Relaxed structures from a DFT study of an As dangling bond (backed by two Ga and one Al) near the interface of Al2O3 on As-terminated GaAs(001)

They can include metastable forms and reference structures, such as a clean host or a free molecule. Learned potentials proposed many of the starting structures, and made any amorphous part.

A reaction's end (Al56As56Ga48H5O78, charge -1), relaxed in r2SCAN:
243
Lattice="11.3358 0 0 0 11.3358 0 -0.0883 -0.3394 31.3893" pbc="T T T"
As 9.618 3.5 0.033
As 0.852 0.435 0.292
As 3.618 3.536 0.274
As 1.124 6.55 0.267
As 7.526 7.371 0.296
H 0.073 5.478 0.515
As 10.355 10.029 0.515
As 4.851 10.19 0.711
As 6.576 0.613 0.902
Ga 8.555 5.31 1.385
Ga 2.732 5.321 1.684
Ga 5.363 2.692 1.765
Ga 0.02 8.104 1.802
Ga 2.701 11.06 1.799
Ga 5.894 8.238 1.87
Ga 8.603 10.949 2.036
Ga 10.757 3.083 2.096
As 7.044 3.993 3.008
H 9.807 3.988 3.032
As 9.827 6.736 3.122
As 4.249 6.789 3.051
As 1.404 3.976 3.24
As 1.448 9.513 3.231
As 9.934 1.122 3.326
As 4.095 1.165 3.262
As 7.148 9.589 3.443
Ga 5.64 5.354 4.495
Ga 8.428 2.584 4.561
Ga 11.286 5.378 4.581
Ga 2.867 8.116 4.614
Ga 0.016 10.967 4.639
Ga 2.739 2.564 4.696
Ga 8.547 8.097 4.713
Ga 5.601 11.08 4.654
As 7.034 1.161 6.041
As 4.23 3.985 6.022
As 9.861 3.961 6.027
As 7.03 6.715 6.043
As 1.396 6.761 6.042
As 4.218 9.598 6.04
As 1.37 1.085 6.083
As 9.932 9.581 6.082
Ga 11.259 2.517 7.446
Ga 5.644 8.182 7.443
Ga 8.463 11.032 7.428
Ga 5.619 2.555 7.451
Ga 8.457 5.33 7.471
Ga 2.802 5.359 7.463
Ga 0.015 8.176 7.474
Ga 2.805 11.01 7.479
As 4.228 1.116 8.874
As 9.869 1.094 8.886
As 1.373 3.917 8.866
As 7.039 3.93 8.899
As 4.22 6.784 8.883
As 9.892 6.766 8.863
As 1.397 9.587 8.903
As 7.062 9.601 8.863
Ga 2.796 2.512 10.292
Ga 8.452 2.509 10.304
Ga 11.285 5.332 10.277
Ga 5.64 5.374 10.293
Ga 2.806 8.179 10.32
Ga 8.478 8.174 10.281
Ga 5.66 11.042 10.28
Ga 11.286 10.985 10.288
As 1.38 1.059 11.68
As 7.078 1.086 11.749
As 4.222 3.962 11.697
As 9.834 3.963 11.714
As 1.376 6.724 11.711
As 7.077 6.761 11.73
As 4.236 9.631 11.691
As 9.861 9.578 11.73
Ga 11.241 2.467 13.012
Ga 5.677 2.583 13.097
Ga 11.252 8.101 13.105
Ga 5.675 8.236 13.077
Ga 2.824 11.025 13.134
Ga 2.792 5.328 13.156
Ga 8.439 5.347 13.235
Ga 8.482 10.993 13.206
As 1.35 3.785 14.434
As 9.942 1.103 14.54
As 4.251 1.206 14.483
As 4.282 6.827 14.499
As 1.373 9.509 14.456
As 7.028 9.556 14.618
As 7.026 3.904 14.68
As 9.898 6.743 14.665
Ga 11.218 5.049 15.903
Ga 2.821 8.192 15.916
Ga 0.104 10.989 15.9
Ga 5.652 11.149 15.903
Ga 2.788 2.509 15.988
Ga 5.478 5.322 16.021
Ga 8.523 2.442 16.076
Ga 8.53 8.237 16.12
As 1.907 6.078 17.011
As 9.578 10.152 17.149
As 3.696 10.21 17.154
As 1.844 0.622 17.398
As 3.689 4.357 17.438
As 7.033 1.032 17.545
As 10.123 3.592 17.496
As 7.051 6.688 17.504
H 5.936 2.116 17.724
H 1.417 6.305 18.427
Al 8.698 5.204 18.59
Al 10.037 9.83 19.413
Al 4.242 10.251 19.502
O 9.74 6.101 19.692
Al 6.397 7.383 19.723
O 10.901 8.317 19.955
O 5.067 8.72 20.014
O 5.311 0.276 20.094
O 8.405 10.118 20.116
O 8.184 4.329 20.153
O 2.236 7.479 20.232
O 2.573 10.298 20.175
Al 7.27 0.115 20.288
O 2.728 1.974 20.267
Al 1.478 0.558 20.41
O 5.479 3.235 20.419
O 5.13 6.244 20.449
Al 1.19 9.061 20.392
O 0.063 10.641 20.409
O 8.258 1.59 20.559
Al 4.444 1.782 20.576
O 0.259 1.949 20.603
O 0.356 4.615 20.619
Al 3.943 7.539 20.704
Al 7.246 3.056 20.814
O 2.845 4.668 20.808
Al 1.549 5.895 20.78
O 7.748 7.73 20.793
Al 1.534 3.251 20.946
Al 9.889 4.745 20.925
Al 9.597 7.409 20.921
Al 4.596 4.685 21.134
Al 9.986 1.647 21.285
Al 7.873 9.224 21.862
O 9.696 3.256 22.066
O 9.609 8.892 22.144
O 7.21 10.909 22.116
O 9.742 6.043 22.174
O 1.065 9.038 22.167
O 1.77 0.606 22.284
O 4.399 1.687 22.345
O 3.764 7.701 22.438
Al 10.938 10.113 22.391
O 10.145 0.39 22.494
O 1.325 6.349 22.501
O 7.014 2.888 22.59
O 4.857 4.52 22.848
O 1.478 3.424 22.888
O 4.15 10.232 22.92
Al 3.404 0.375 23.02
Al 2.07 7.891 23.016
O 6.679 8.512 23.158
Al 4.936 8.797 23.264
Al 5.456 2.581 23.449
Al 8.573 3.045 23.421
Al 1.343 1.78 23.583
Al 1.31 5.043 23.703
Al 7.521 0.207 23.751
Al 9.538 5.921 23.902
O 8.642 1.531 24.234
O 11.214 10.319 24.19
O 6.018 0.921 24.358
O 8.491 4.496 24.362
O 8.747 7.381 24.442
O 2.748 1.113 24.497
Al 10.052 0.392 24.556
O -0.032 1.782 24.625
Al 4.608 5.04 24.585
O 11.103 5.361 24.645
O 2.766 5.586 24.576
O 8.661 10.392 24.554
O 2.056 8.456 24.668
Al 6.736 7.65 24.812
O 4.956 3.302 24.944
O 4.924 8.224 24.93
O 6.289 5.918 25.013
Al 9.115 8.866 25.341
Al 0.779 9.494 25.4
Al 7.504 4.88 25.837
Al 3.48 8.992 25.811
O 4.266 10.578 25.936
Al 5.622 0.35 25.998
Al 2.866 0.53 26.191
O 7.564 8.501 26.255
O 10.727 8.717 26.281
Al -0.022 1.96 26.421
Al 2.742 6.009 26.372
O 1.934 10.317 26.376
O 10.3 0.478 26.497
O 4.162 5.022 26.474
Al 10.83 5.11 26.49
O 8.994 5.621 26.591
Al 4.738 3.368 26.727
O 4.468 1.499 26.827
O 1.715 1.85 26.818
O 7.011 0.049 26.915
O 10.603 3.454 26.939
O 6.563 3.816 26.954
O 1.153 5.582 26.951
O 3.178 7.656 26.953
Al 7.703 8.371 27.982
Al 11.115 8.649 28.11
Al 10.333 0.265 28.276
O 3.783 3.135 28.418
Al 8.842 5.645 28.374
O 7.417 6.704 28.475
Al 6.956 0.115 28.636
Al 1.721 2.321 28.575
O 10.562 5.506 28.63
O 9.398 8.562 28.607
O 0.21 10.304 28.626
Al 4.451 1.375 28.742
O 11.191 1.75 28.673
Al 6.829 3.551 28.733
O 1.054 7.592 28.667
Al 2.982 7.68 28.749
O 8.502 4.002 28.842
Al 1.06 5.713 28.902
O 5.156 -0.258 28.966
O 6.251 1.91 28.975
O 8.804 -0.038 29.111
O 2.674 0.855 29.05
Al 10.534 3.515 29.067
O 1.06 3.866 29.132
O 2.924 5.868 29.06
O 7.089 9.505 29.204
O 4.856 7.756 29.272
O 2.982 9.398 29.324
O 5.683 4.836 29.399
Al 3.922 4.467 29.637
Al 1.768 10.684 29.581
Al 6.116 6.55 29.747
Al 4.792 9.521 29.714
Al 8.78 9.667 29.976
H 6.848 0.455 30.831

A reaction's end (Al56As56Ga48H5O78, charge -1), relaxed in r2SCAN:
243
Lattice="11.3358 0 0 0 11.3358 0 -0.0883 -0.3394 31.3893" pbc="T T T"
As 1.885 7.155 0.088
As 9.395 3.248 0.223
As 3.637 3.545 0.252
As 7.521 7.275 0.333
As 0.861 0.408 0.387
H 0.245 5.538 0.487
As 10.319 10.022 0.54
H 11.062 5.013 0.644
As 4.837 10.132 0.738
As 6.578 0.592 0.905
Ga 8.517 5.251 1.463
Ga 2.792 5.433 1.563
Ga 0.249 8.068 1.637
Ga 11.146 2.473 1.692
Ga 5.392 2.686 1.73
Ga 5.889 8.176 1.886
Ga 2.758 11 1.881
Ga 8.589 10.947 2.069
As 1.361 3.934 3.042
As 9.955 6.704 2.999
As 7.048 3.959 3.065
As 4.291 6.737 3.106
As 4.134 1.173 3.259
As 1.442 9.502 3.268
As 9.946 1.122 3.355
As 7.162 9.543 3.438
Ga 11.301 5.307 4.501
Ga 2.725 2.598 4.607
Ga 8.427 2.569 4.595
Ga 5.675 5.343 4.553
Ga 8.631 8.048 4.629
Ga 2.888 8.089 4.609
Ga 5.622 11.05 4.646
Ga 0.036 10.964 4.671
As 7.06 1.119 6.037
As 9.889 3.948 6.01
As 4.23 3.955 6.005
As 1.41 6.688 5.987
As 7.108 6.71 6.026
As 4.238 9.576 6.033
As 1.411 1.103 6.056
As 9.955 9.538 6.061
Ga 5.63 2.53 7.43
Ga 11.294 2.502 7.431
Ga 2.82 5.33 7.45
Ga 0.04 8.121 7.435
Ga 5.689 8.169 7.418
Ga 8.495 10.99 7.421
Ga 8.494 5.319 7.468
Ga 2.832 11.005 7.457
As 4.249 6.767 8.849
As 4.253 1.096 8.864
As 9.897 1.074 8.861
As 1.393 3.902 8.861
As 7.059 3.91 8.87
As 9.925 6.745 8.86
As 1.418 9.559 8.859
As 7.085 9.582 8.859
Ga 2.82 2.495 10.281
Ga 8.473 2.489 10.28
Ga -0.024 5.316 10.277
Ga 5.662 5.358 10.27
Ga 2.834 8.166 10.289
Ga 8.505 8.156 10.272
Ga -0.023 10.958 10.26
Ga 5.683 11.025 10.274
As 1.401 1.037 11.658
As 7.102 1.073 11.733
As 9.85 3.945 11.696
As 4.244 3.951 11.68
As 1.404 6.718 11.693
As 7.097 6.744 11.711
As 4.254 9.614 11.675
As 9.886 9.565 11.715
Ga 11.261 2.449 12.993
Ga 5.699 2.573 13.08
Ga 2.815 5.32 13.141
Ga 11.277 8.09 13.093
Ga 5.697 8.222 13.061
Ga 2.843 11.009 13.12
Ga 8.458 5.333 13.22
Ga 8.505 10.981 13.193
As 1.365 3.776 14.412
As 1.392 9.499 14.446
As 9.962 1.093 14.526
As 4.27 1.196 14.461
As 4.301 6.819 14.483
As 9.914 6.733 14.65
As 7.045 9.548 14.602
As 7.044 3.895 14.664
Ga 11.236 5.04 15.889
Ga 2.843 8.185 15.905
Ga 0.122 10.98 15.89
Ga 5.671 11.146 15.889
Ga 2.805 2.5 15.965
Ga 5.493 5.312 16.006
Ga 8.538 2.431 16.062
Ga 8.543 8.228 16.111
As 1.927 6.072 16.991
As 3.715 10.21 17.143
As 9.586 10.15 17.133
As 1.863 0.622 17.378
As 3.705 4.346 17.419
As 7.045 1.034 17.532
As 10.132 3.588 17.483
As 7.05 6.684 17.492
H 5.949 2.124 17.697
H 1.448 6.309 18.406
Al 8.698 5.198 18.574
Al 10.04 9.853 19.405
Al 4.247 10.269 19.497
O 9.745 6.103 19.662
Al 6.385 7.39 19.71
O 10.899 8.332 19.936
O 5.066 8.732 20.003
O 5.311 0.301 20.093
O 8.19 4.333 20.143
O 8.413 10.145 20.114
O 2.239 7.485 20.225
O 2.579 10.301 20.164
Al 7.265 0.127 20.31
O 2.726 1.988 20.264
Al 1.489 0.562 20.431
O 5.478 3.265 20.448
Al 1.194 9.065 20.38
O 0.076 10.648 20.399
O 5.127 6.262 20.466
O 8.238 1.608 20.587
Al 4.442 1.807 20.585
O 0.262 1.956 20.645
O 0.363 4.635 20.63
Al 3.942 7.564 20.713
Al 7.244 3.084 20.842
O 2.852 4.676 20.809
Al 1.564 5.908 20.804
O 7.741 7.747 20.765
Al 9.891 4.754 20.911
Al 9.587 7.419 20.879
Al 1.54 3.268 20.954
Al 4.593 4.711 21.176
Al 9.975 1.657 21.309
Al 7.867 9.222 21.865
O 9.685 3.274 22.077
O 9.724 6.064 22.136
O 9.6 8.876 22.125
O 7.192 10.903 22.12
O 1.063 9.036 22.156
O 1.818 0.596 22.282
O 4.404 1.719 22.354
O 3.766 7.729 22.447
Al 10.924 10.088 22.377
O 10.117 0.357 22.47
O 1.383 6.363 22.524
O 7.005 2.953 22.622
O 1.508 3.446 22.896
O 4.821 4.56 22.899
O 4.212 10.25 22.911
Al 3.449 0.382 23.046
Al 2.079 7.926 23.042
O 6.69 8.493 23.164
Al 4.955 8.797 23.278
Al 8.573 3.077 23.45
Al 1.385 1.788 23.549
Al 5.436 2.638 23.463
Al 1.361 5.067 23.735
Al 7.479 0.213 23.76
Al 9.539 5.96 23.857
O 8.624 1.53 24.204
O 11.167 10.27 24.172
O 5.977 0.921 24.369
O 8.529 4.534 24.398
Al 10.027 0.368 24.494
O 2.759 1.131 24.506
O -0.027 1.707 24.517
O 8.753 7.391 24.46
O 11.113 5.432 24.572
O 8.624 10.395 24.551
Al 4.577 5.072 24.671
O 2.734 5.585 24.722
O 2.082 8.54 24.683
Al 6.761 7.638 24.829
O 4.943 8.2 24.941
O 4.941 3.316 24.973
O 6.319 5.916 25.065
Al 9.111 8.887 25.358
Al 0.768 9.539 25.419
Al 3.513 8.909 25.834
Al 7.553 4.901 25.896
O 4.179 10.544 25.94
Al 5.548 0.317 25.993
Al 2.802 0.55 26.208
Al -0.055 1.975 26.277
Al 10.81 5.069 26.339
O 7.569 8.495 26.277
O 10.708 8.762 26.295
O 1.789 10.439 26.445
O 10.274 0.51 26.469
O 4.202 5.029 26.53
O 10.529 3.438 26.638
Al 4.757 3.359 26.748
O 9.053 5.644 26.698
Al 2.719 5.946 26.652
O 4.414 1.474 26.829
O 1.637 1.896 26.824
O 6.927 0.003 26.917
O 6.596 3.809 26.972
O 1.013 5.568 27.035
O 3.12 7.678 27.032
Al 7.695 8.367 28.009
Al 11.081 8.716 28.107
Al 10.263 0.363 28.245
O 3.813 3.144 28.395
Al 8.856 5.615 28.483
O 7.42 6.703 28.524
Al 6.888 0.115 28.637
Al 1.545 2.338 28.579
O 9.38 8.607 28.623
Al 4.392 1.397 28.75
O 0.961 7.613 28.669
O 0.126 10.384 28.677
O 11.06 1.851 28.753
Al 6.8 3.547 28.756
O 2.875 5.806 28.809
Al 2.871 7.696 28.877
O 5.089 -0.245 29.007
O 6.21 1.904 28.972
O 8.468 3.973 28.951
Al 0.961 5.719 29.004
O 8.748 0.025 29.084
O 2.583 0.926 29.061
O 10.486 5.434 29.06
O 7.081 9.52 29.224
O 1.017 3.861 29.298
O 4.797 7.768 29.319
O 2.903 9.472 29.321
O 5.652 4.853 29.397
Al 10.461 3.546 29.491
Al 1.704 10.758 29.544
Al 3.889 4.477 29.578
Al 4.694 9.534 29.739
Al 6.079 6.56 29.764
Al 8.779 9.752 29.943
H 6.872 0.415 30.84

A reaction's end (Al56As56Ga48H5O78, charge -1), relaxed in r2SCAN:
243
Lattice="11.3358 0 0 0 11.3358 0 -0.0883 -0.3394 31.3893" pbc="T T T"
As 9.74 3.431 0.007
As 1.188 6.87 0.181
As 3.582 3.583 0.254
As 1.18 0.26 0.404
As 6.585 6.343 0.59
As 9.336 9.042 0.576
H 11.213 6.306 0.673
As 4.954 10.128 0.719
As 6.578 0.623 0.942
Ga 0.415 9.236 0.951
Ga 8.576 5.144 1.388
Ga 11.235 2.349 1.557
Ga 5.373 2.73 1.731
Ga 2.635 5.387 1.654
Ga 2.972 11.078 1.942
Ga 5.849 8.151 1.954
Ga 8.505 10.782 2.033
H 10.747 7.481 2.706
As 1.291 3.833 3.096
As 7.099 3.898 3.065
As 4.146 6.746 3.129
As 9.916 1.028 3.207
As 1.468 9.551 3.205
As 9.713 6.522 3.25
As 4.234 1.22 3.353
As 7.07 9.509 3.528
Ga 5.621 5.304 4.493
Ga 8.396 2.42 4.561
Ga 11.222 5.156 4.61
Ga 2.729 8.032 4.628
Ga 0.018 10.955 4.601
Ga 2.699 2.556 4.661
Ga 5.564 10.991 4.745
Ga 8.488 8.028 4.784
As 4.211 3.93 6.018
As 1.312 6.621 6.032
As 7.043 1.044 6.088
As 1.356 1.053 6.074
As 9.803 3.801 6.061
As 6.981 6.642 6.086
As 4.119 9.514 6.062
As 9.943 9.528 6.059
Ga 5.603 2.489 7.444
Ga 11.252 2.427 7.481
Ga 8.422 5.244 7.481
Ga 2.783 5.294 7.467
Ga 5.587 8.128 7.46
Ga 11.307 8.084 7.465
Ga 8.481 10.936 7.461
Ga 2.761 10.958 7.49
As 9.863 1.015 8.919
As 4.208 1.055 8.873
As 1.357 3.856 8.879
As 7.009 3.857 8.914
As 4.185 6.722 8.9
As 9.856 6.692 8.869
As 1.359 9.509 8.898
As 7.038 9.53 8.873
Ga 8.438 2.445 10.316
Ga 2.785 2.454 10.3
Ga 5.616 5.315 10.303
Ga 11.27 5.279 10.284
Ga 2.78 8.128 10.329
Ga 8.449 8.105 10.293
Ga 11.273 10.906 10.31
Ga 5.645 10.988 10.283
As 1.371 0.997 11.686
As 4.203 3.908 11.71
As 9.818 3.911 11.718
As 1.356 6.675 11.72
As 7.054 6.7 11.743
As 9.837 9.514 11.744
As 4.219 9.579 11.694
As 7.06 1.032 11.758
Ga 11.235 2.419 13.012
Ga 5.669 2.539 13.106
Ga 11.24 8.052 13.12
Ga 5.66 8.19 13.083
Ga 2.819 10.977 13.144
Ga 2.779 5.285 13.164
Ga 8.43 5.298 13.245
Ga 8.469 10.947 13.215
As 1.337 3.742 14.44
As 9.934 1.065 14.542
As 4.245 1.163 14.489
As 4.267 6.787 14.507
As 1.365 9.465 14.465
As 7.016 9.514 14.622
As 7.017 3.863 14.69
As 9.889 6.697 14.675
Ga 11.214 5.009 15.915
Ga 2.813 8.156 15.93
Ga 0.099 10.955 15.9
Ga 5.647 11.11 15.91
Ga 2.784 2.473 15.988
Ga 5.473 5.289 16.027
Ga 8.523 2.411 16.083
Ga 8.526 8.203 16.121
As 1.905 6.04 17.024
As 9.568 10.126 17.142
As 3.691 10.182 17.163
As 1.839 0.595 17.397
As 3.687 4.318 17.441
As 7.035 1.002 17.545
As 10.108 3.572 17.514
As 7.043 6.678 17.502
H 5.938 2.089 17.722
H 1.416 6.26 18.444
Al 8.707 5.221 18.591
Al 10.058 9.858 19.408
Al 4.261 10.282 19.505
O 9.759 6.131 19.675
Al 6.42 7.414 19.716
O 10.929 8.347 19.947
O 5.097 8.757 20.014
O 5.325 0.312 20.089
O 8.43 10.158 20.114
O 8.196 4.374 20.163
O 2.262 7.517 20.221
O 2.596 10.335 20.18
Al 7.288 0.152 20.275
O 2.746 2.011 20.253
Al 1.496 0.595 20.4
O 5.5 3.27 20.411
O 5.148 6.28 20.433
Al 1.215 9.096 20.388
O 0.083 10.674 20.399
O 8.271 1.632 20.545
Al 4.461 1.82 20.566
O 0.278 1.988 20.593
O 0.378 4.654 20.613
Al 3.967 7.576 20.696
Al 7.262 3.095 20.816
O 2.866 4.705 20.796
Al 1.572 5.934 20.773
O 7.777 7.768 20.776
Al 1.555 3.29 20.938
Al 9.912 4.783 20.918
Al 9.623 7.442 20.906
Al 4.616 4.723 21.121
Al 10.004 1.686 21.27
Al 7.903 9.265 21.847
O 9.719 3.293 22.054
O 9.637 8.931 22.134
O 7.234 10.949 22.109
O 9.774 6.085 22.162
O 1.087 9.076 22.162
O 1.789 0.651 22.273
O 4.418 1.728 22.335
O 3.793 7.746 22.428
Al 10.96 10.158 22.381
O 10.155 0.43 22.478
O 1.353 6.392 22.495
O 7.037 2.931 22.592
O 4.885 4.578 22.831
O 1.505 3.472 22.883
O 4.185 10.277 22.911
Al 3.423 0.413 23.007
Al 2.1 7.935 23.01
O 6.714 8.549 23.141
Al 4.973 8.841 23.245
Al 5.478 2.612 23.443
Al 8.604 3.088 23.414
Al 1.37 1.827 23.576
Al 7.553 0.248 23.743
Al 1.338 5.091 23.703
Al 9.579 5.974 23.892
O 8.668 1.575 24.231
O 11.254 10.389 24.172
O 6.048 0.966 24.348
O 8.539 4.546 24.347
O 8.783 7.428 24.441
O 2.77 1.147 24.485
Al 10.082 0.444 24.553
O -0.014 1.844 24.608
Al 4.631 5.091 24.563
O 2.794 5.647 24.57
O 8.693 10.437 24.559
O 11.135 5.42 24.651
O 2.102 8.531 24.654
Al 6.77 7.694 24.8
O 4.944 3.345 24.917
O 4.966 8.28 24.915
O 6.322 5.961 24.992
Al 9.144 8.911 25.351
Al 0.82 9.563 25.382
Al 7.544 4.926 25.808
Al 3.527 9.041 25.793
O 4.288 10.634 25.938
Al 5.649 0.403 25.988
Al 2.888 0.591 26.19
O 7.587 8.528 26.258
O 10.772 8.786 26.257
Al 0.012 2.034 26.402
Al 2.777 6.063 26.371
O 1.944 10.391 26.386
O 10.343 0.546 26.496
O 4.202 5.08 26.456
Al 10.862 5.184 26.51
O 8.999 5.68 26.606
Al 4.766 3.424 26.699
O 4.507 1.56 26.814
O 1.752 1.95 26.769
O 7.034 0.103 26.909
O 10.63 3.519 26.945
O 6.617 3.823 26.882
O 3.224 7.713 26.934
O 1.189 5.647 26.952
Al 7.739 8.453 27.99
Al 11.159 8.754 28.087
Al 10.381 0.353 28.275
O 3.754 3.189 28.392
Al 8.875 5.698 28.393
Al 1.814 2.435 28.523
O 9.434 8.735 28.54
Al 6.977 0.196 28.629
O 10.597 5.573 28.614
O 7.521 6.817 28.62
O 1.094 7.686 28.623
Al 4.481 1.44 28.723
O -0.07 1.819 28.669
Al 6.865 3.6 28.664
Al 3.026 7.756 28.726
O 0.249 10.395 28.677
O 8.523 4.062 28.862
Al 1.092 5.807 28.935
O 5.184 -0.179 28.986
O 2.714 0.92 28.961
O 6.272 1.978 28.956
Al 10.605 3.568 29.044
O 8.839 0.091 29.107
O 1.108 3.949 29.117
O 2.965 5.95 29.052
O 5.675 4.874 29.195
O 4.918 7.825 29.228
O 7.105 9.599 29.185
O 3.039 9.469 29.316
Al 1.85 10.784 29.543
Al 3.949 4.529 29.613
Al 6.104 6.555 29.722
Al 4.859 9.577 29.701
Al 8.797 9.813 29.944
H 6.934 0.397 30.882

A reaction's end (Al56As56Ga48H5O78, charge -1), relaxed in r2SCAN:
243
Lattice="11.3358 0 0 0 11.3358 0 -0.0883 -0.3394 31.3893" pbc="T T T"
As 1.893 7.162 0.087
As 9.401 3.255 0.224
As 3.645 3.552 0.252
As 7.532 7.283 0.332
As 0.869 0.414 0.386
H 0.25 5.548 0.481
As 10.326 10.029 0.539
H 11.067 5.023 0.635
As 4.846 10.138 0.737
As 6.586 0.599 0.904
Ga 8.525 5.258 1.464
Ga 2.8 5.441 1.562
Ga 0.257 8.076 1.637
Ga 11.154 2.481 1.692
Ga 5.4 2.693 1.729
Ga 5.898 8.183 1.884
Ga 2.767 11.007 1.88
Ga 8.597 10.955 2.068
As 1.368 3.942 3.042
As 9.963 6.711 2.998
As 7.055 3.967 3.065
As 4.3 6.745 3.105
As 4.142 1.181 3.258
As 1.45 9.51 3.267
As 9.953 1.13 3.354
As 7.17 9.551 3.437
Ga 11.309 5.315 4.501
Ga 2.733 2.605 4.607
Ga 8.434 2.577 4.595
Ga 5.682 5.351 4.553
Ga 2.896 8.096 4.608
Ga 8.638 8.056 4.628
Ga 5.63 11.057 4.645
Ga 0.043 10.971 4.671
As 7.068 1.126 6.037
As 4.237 3.962 6.005
As 9.897 3.955 6.01
As 1.418 6.695 5.986
As 7.115 6.718 6.025
As 4.246 9.583 6.032
As 1.418 1.111 6.056
As 9.962 9.546 6.061
Ga 5.637 2.537 7.429
Ga 11.301 2.509 7.431
Ga 2.827 5.337 7.449
Ga 0.048 8.129 7.434
Ga 5.696 8.176 7.418
Ga 8.502 10.997 7.42
Ga 8.501 5.327 7.467
Ga 2.839 11.012 7.456
As 4.257 6.774 8.848
As 4.26 1.103 8.864
As 9.904 1.081 8.86
As 1.4 3.909 8.861
As 7.066 3.917 8.87
As 9.932 6.752 8.859
As 1.425 9.566 8.858
As 7.092 9.589 8.859
Ga 2.826 2.501 10.281
Ga 8.48 2.496 10.279
Ga -0.017 5.323 10.276
Ga 5.669 5.364 10.269
Ga 2.841 8.172 10.289
Ga 8.512 8.163 10.271
Ga -0.016 10.965 10.26
Ga 5.69 11.031 10.273
As 1.407 1.043 11.658
As 7.109 1.08 11.733
As 4.251 3.957 11.679
As 9.857 3.951 11.695
As 1.411 6.724 11.692
As 7.104 6.75 11.71
As 4.261 9.62 11.674
As 9.892 9.572 11.714
Ga 11.267 2.455 12.993
Ga 5.706 2.578 13.08
Ga 2.821 5.326 13.14
Ga 11.283 8.096 13.093
Ga 5.703 8.228 13.06
Ga 2.85 11.015 13.119
Ga 8.464 5.339 13.22
Ga 8.511 10.987 13.192
As 1.372 3.781 14.412
As 1.398 9.505 14.445
As 9.968 1.098 14.525
As 4.277 1.201 14.46
As 4.308 6.825 14.482
As 9.921 6.738 14.649
As 7.052 9.553 14.601
As 7.05 3.901 14.664
Ga 11.242 5.045 15.889
Ga 2.849 8.191 15.904
Ga 0.128 10.986 15.89
Ga 5.677 11.151 15.889
Ga 2.811 2.505 15.964
Ga 5.499 5.317 16.005
Ga 8.544 2.436 16.061
Ga 8.549 8.233 16.11
As 1.933 6.077 16.99
As 3.722 10.215 17.143
As 9.593 10.155 17.133
As 1.869 0.626 17.378
As 3.711 4.351 17.419
As 7.051 1.04 17.532
As 10.139 3.592 17.482
As 7.057 6.688 17.491
H 5.955 2.129 17.697
H 1.454 6.313 18.406
Al 8.704 5.202 18.574
Al 10.047 9.856 19.405
Al 4.254 10.272 19.497
O 9.751 6.107 19.662
Al 6.392 7.393 19.709
O 10.906 8.335 19.935
O 5.073 8.735 20.002
O 5.317 0.304 20.093
O 8.197 4.336 20.142
O 8.419 10.148 20.113
O 2.246 7.487 20.225
O 2.586 10.304 20.163
Al 7.272 0.13 20.309
O 2.733 1.991 20.264
Al 1.496 0.565 20.43
O 5.484 3.268 20.447
Al 1.201 9.068 20.38
O 0.082 10.651 20.399
O 5.134 6.265 20.466
O 8.245 1.611 20.586
Al 4.449 1.81 20.585
O 0.269 1.959 20.644
O 0.37 4.638 20.629
Al 3.949 7.567 20.713
Al 7.251 3.087 20.841
O 2.859 4.679 20.808
Al 1.571 5.911 20.804
O 7.748 7.75 20.765
Al 9.898 4.757 20.91
Al 9.594 7.422 20.879
Al 1.546 3.271 20.953
Al 4.6 4.714 21.175
Al 9.982 1.66 21.308
Al 7.874 9.225 21.864
O 9.692 3.277 22.076
O 9.732 6.067 22.135
O 9.607 8.88 22.125
O 7.199 10.906 22.119
O 1.07 9.039 22.156
O 1.825 0.599 22.282
O 4.41 1.722 22.354
O 3.773 7.732 22.447
Al 10.931 10.091 22.376
O 10.124 0.36 22.47
O 1.39 6.365 22.524
O 7.011 2.956 22.621
O 1.515 3.449 22.895
O 4.827 4.562 22.898
O 4.218 10.253 22.91
Al 3.456 0.386 23.047
Al 2.085 7.929 23.042
O 6.697 8.497 23.164
Al 4.961 8.801 23.278
Al 8.58 3.08 23.449
Al 1.391 1.791 23.548
Al 5.443 2.644 23.462
Al 1.369 5.07 23.735
Al 7.486 0.216 23.76
Al 9.547 5.963 23.856
O 8.63 1.534 24.203
O 11.174 10.274 24.171
O 5.984 0.924 24.368
O 8.537 4.537 24.397
Al 10.033 0.371 24.492
O 2.764 1.135 24.507
O -0.021 1.711 24.516
O 8.761 7.394 24.459
O 8.631 10.398 24.549
O 11.121 5.435 24.572
Al 4.584 5.075 24.671
O 2.742 5.587 24.722
O 2.088 8.542 24.682
Al 6.767 7.641 24.828
O 4.949 8.203 24.941
O 4.95 3.319 24.973
O 6.327 5.919 25.063
Al 9.118 8.89 25.356
Al 0.775 9.542 25.418
Al 3.518 8.913 25.834
Al 7.56 4.904 25.894
O 4.186 10.548 25.938
Al 5.554 0.321 25.992
Al 2.809 0.553 26.208
Al -0.049 1.978 26.275
Al 10.818 5.072 26.339
O 7.576 8.498 26.276
O 10.715 8.765 26.294
O 1.798 10.439 26.444
O 10.28 0.513 26.468
O 4.211 5.034 26.529
O 10.537 3.441 26.641
Al 4.767 3.363 26.748
O 9.061 5.648 26.696
Al 2.727 5.948 26.655
O 4.42 1.477 26.828
O 1.641 1.898 26.826
O 6.933 0.006 26.916
O 6.605 3.814 26.972
O 1.02 5.571 27.035
O 3.128 7.682 27.032
Al 7.701 8.371 28.008
Al 11.087 8.719 28.107
Al 10.268 0.364 28.245
O 3.831 3.15 28.394
Al 8.864 5.621 28.482
O 7.428 6.707 28.523
Al 6.895 0.12 28.635
Al 1.543 2.337 28.581
O 9.386 8.611 28.622
Al 4.4 1.402 28.749
O 0.968 7.617 28.669
O 0.133 10.388 28.676
O 11.062 1.852 28.756
Al 6.809 3.551 28.756
O 2.882 5.808 28.807
O 8.478 3.976 28.948
Al 2.878 7.7 28.878
O 5.096 -0.24 29.007
O 6.221 1.907 28.971
Al 0.968 5.722 29.004
O 8.753 0.026 29.084
O 2.589 0.931 29.061
O 10.492 5.441 29.06
O 7.085 9.522 29.223
O 1.02 3.864 29.296
O 4.804 7.771 29.319
O 2.911 9.476 29.321
O 5.663 4.857 29.399
Al 10.461 3.551 29.489
Al 1.712 10.762 29.544
Al 3.9 4.481 29.578
Al 4.703 9.537 29.738
Al 6.088 6.565 29.765
Al 8.784 9.754 29.944
H 6.881 0.422 30.839
